Computed values

Compound  Case  Method  Remark  est. post-escape outward K.E. of HfCl4 (recoil energy 3.703 eV) [eV]
(001) face of monoclinic HfO2, reconstructed while bare and then modified by replacing O with 2 Cl at 5.7 per nm²  recoil ejection of HfCl4 from the surface, whole HfCl4 group kicked away from the surface along its normal, ligands shared with neighbours included, 1 Hf-O and 2 Cl-Hf surface bonds, Hf 1.98 Å below the topmost atom, 1.06 nm² slab cell at 0 K  r2SCAN molecular dynamics  not checked against measurements; may be off, as the trajectory didn't conserve energy well  0.01